First-principles data

## MgO, native oxygen interstitial, charge -1, spin 1/2, about D3d symmetry, nucleus: Mg with 6 O at 1.85 to 2.25 Å, 1.85 Å from the atom with the most spin, mean of 6 alike
hybrid DFT (HSE06) results
remark: this charge is never the stable one; the isotropic part lacks core polarization
isotropic part of the ²⁵Mg hyperfine tensor: 3.05 MHz
²⁵Mg axial hyperfine parameter b (A∥ = a + 2b): -0.23 MHz

## 4H-SiC (P63mc), Mg on Si's site next to a vacancy of C, 4H polytype, charge -1, spin 1/2, on the hexagonal site of C and the quasi-cubic site of Si, about Cs symmetry, nucleus: Mg with 3 C at 2.09 to 2.12 Å, part of the defect, 3.0 Å from the atom with the most spin
hybrid DFT (HSE06) results
remark: the isotropic part lacks core polarization
isotropic part of the ²⁵Mg hyperfine tensor: 1.58 MHz
²⁵Mg axial hyperfine parameter b (A∥ = a + 2b): -0.30 MHz

## alpha-quartz SiO2 (P3221, No. 154), magnesium incorporated on the silicon sublattice paired with an interstitial fluorine atom, charge -2, spin 1/2, about C1 symmetry, nucleus: Mg with 4 O at 1.89 to 2.19 Å and 1 F at 2.09 Å, part of the defect, 2.19 Å from the atom with the most spin
hybrid DFT (HSE06) results
remark: the isotropic part lacks core polarization
isotropic part of the ²⁵Mg hyperfine tensor: 1.28 MHz
²⁵Mg axial hyperfine parameter b (A∥ = a + 2b): -0.52 MHz

## α-Al2O3 (R-3c), Mg on Al's site next to interstitial H, charge +1, spin 1/2, about C1 symmetry, nucleus: Mg with 6 O at 1.89 to 2.22 Å, part of the defect, 3.34 Å from the atom with the most spin
DD-PBE0 on HSE06 geometries results
remark: this charge is never the stable one; the isotropic part lacks core polarization
isotropic part of the ²⁵Mg hyperfine tensor: 0.07 MHz
²⁵Mg axial hyperfine parameter b (A∥ = a + 2b): -0.12 MHz